{"formula": "ordered Sc₁.₅Al₀.₅BN₃", "sg": "Cm", "xc": "rev-vdW-DF2", "E_form [eV/atom]": -1.19}
{"formula": "hafnium zirconium cobalt boride HfZrCo₆B", "sg": "P4mm", "xc": "SevenNet-0 (machine-learned potential)", "remark": "doubtful: it relaxed to a cell whose proportions differ from the given one's by over 8%", "E_form [eV/atom]": -0.35}
{"formula": "rock-salt SiC", "sg": "Fm3̄m", "xc": "vdW-DF-C09", "E_form [eV/atom]": 0.39, "lab value": "SiC (phase not stated): formation enthalpy -65.3 kJ/mol, or -0.338 eV/atom (298 K, marked uncertain)"}
{"formula": "ordered Cd₀.₅Zn₀.₅O", "sg": "R3m", "xc": "PBEsol", "E_form [eV/atom]": -1.20}
{"formula": "GeTiO₄", "sg": "P4̄2₁m", "xc": "MACE-MPA-0 (machine-learned potential)", "E_form [eV/atom]": -2.45}
{"formula": "intermetallic Tm₄Mn₃Al₁₆", "sg": "P4/mmm", "xc": "PBE", "E_form [eV/atom]": -0.32}
{"formula": "lead hafnium tin oxide Pb₃HfSn₂O₉", "sg": "Cmmm", "xc": "PBEsol", "E_form [eV/atom]": -1.86}
{"formula": "NaScZn4As4", "sg": "P2/m", "xc": "LDA", "E_form [eV/atom]": -0.44}